DFT results

When Y<sub>2</sub>MgGeSb in No. 26 is calculated with PET-MAD-S 1.6 (machine-learned potential), the formation energy per atom is -0.88 eV per atom.
When WSi<sub>3</sub>C<sub>4</sub> in No. 156 is calculated with WC (remark: doubtful: it includes the strain energy of another functional's geometry), the formation energy per atom is 0.01 eV per atom.
We ran DFT (PBEsol) on zirconium diphosphide in No. 62 and found that its formation energy per atom is -1.11 eV per atom.
When palladium diantimonide in No. 205 is calculated with DFT (PBEsol) (remark: doubtful: it includes the strain energy of another functional's geometry), the formation energy per atom is -0.30 eV per atom.
We ran DFT-LDA on GaAgSbCl in No. 160 and found that its formation energy per atom is -0.31 eV per atom.
When Cd2Zn3Te5 in I-4m2 is calculated with RPBE (remark: doubtful: it includes the strain energy of another functional's geometry), the formation energy per atom is -0.46 eV per atom.
When Ag<sub>3</sub>Ca<sub>3</sub>PSb<sub>2</sub> in No. 174 is calculated with WC (remark: doubtful: it includes the strain energy of another functional's geometry), the formation energy per atom is -0.77 eV per atom.
We ran DFT (PBE) on an isolated sheet of BiSb<sub>3</sub>Te<sub>6</sub> (remark: doubtful: it includes the strain energy of another functional's geometry) and found that its formation energy per atom is -0.13 eV per atom.
We ran RPBE on ZnSnMg<sub>2</sub>O<sub>4</sub> in No. 123 and found that its formation energy per atom is -1.57 eV per atom.
When ordered Zr<sub>0.75</sub>Ti<sub>0.25</sub>O<sub>2</sub> in No. 121 is calculated with DFT (PBE), the formation energy per atom is -3.32 eV per atom.
When an isolated sheet of ZrHf<sub>2</sub>S<sub>2</sub>Se<sub>4</sub> in No. 8 (1L) is calculated with SevenNet-0+D3(BJ) (machine-learned potential), the formation energy per atom is -1.35 eV per atom.
We ran DFT (PBE) on MnNbC2 in P63/mmc (remark: doubtful: it includes the strain energy of another functional's geometry) and found that its formation energy per atom is 0.02 eV per atom.